Calculated properties

rev-vdW-DF2 run on HCOOH* → HCOO* + H* on Ru(0001) precovered with 1.3 cod nm⁻², 1.59 nm² cell, cod: 1,5-cyclooctadiene finished: O–H distance in the transition state, breaking bond = 1.35 Å, magnitude of the imaginary vibrational wavenumber at the saddle point, slab kept rigid = 1033 cm⁻¹, q_Bader(ads) at the TS = -0.44 e, ZPE(TS) − ZPE(reactant state) = -0.18 eV
rev-vdW-DF2 run on surface reaction CH3CH2OH* → CH3CH2O* + H* on the (111) face of rhodium at an initial methylcyclopentadienyl (MeCp) coverage of 1.9 nm⁻², supercell area of 1.57 nm² finished: O–H distance in the transition state, breaking bond = 1.52 Å, magnitude of the imaginary vibrational wavenumber at the saddle point, slab kept rigid = 482 cm⁻¹, q_Bader(ads) at the TS = -0.34 e, ZPE(TS) − ZPE(reactant state) = -0.22 eV